We ran r2SCAN meta-GGA on VGeSi [F222, orthorhombic] and found that its heat of formation is -0.23 eV per atom.
We ran DFT-LDA on a 2D slab of ZrS₂ (bilayer, parallel stacking, S above subsurface S) and found that its ionization potential is 6.45 eV.
When TlGaSeTe [R3m, rhombohedral] is calculated with PBE+D3(BJ), the computed band gap is 0.00 eV.
When HfSiC2 [P63mc] is calculated with MACE-MPA-0+D3(BJ) (machine-learned potential), the c44 is 1.85 GPa, the maximum zone-centre vibrational frequency of the computational cell is 642.8 cm-1 and the polycrystalline Poisson's ratio ν (Hill average) is 0.446.
When Zn₂GeSe₂S₂ [P4̄2m, tetragonal] ((2+2) SL) is calculated with DFT-LDA (remark: doubtful), the electron effective mass m* is 0.30 m_e.
We ran SCAN on AlFe₂ [Fd3̄m, cubic] and found that its magnetic moment is 1.41 μB per atom.
When Mg3In3Si2 [Pm] is calculated with RPBE, the density of states within about 0.4 eV of the Fermi energy is 0.373 states/eV per atom.
We ran PBE+D3(BJ) on a sheet of BiAsSe2Te (two layers, turned 180°, Te over Bi) (remark: doubtful) and found that its conduction band minimum below the vacuum level is 5.22 eV.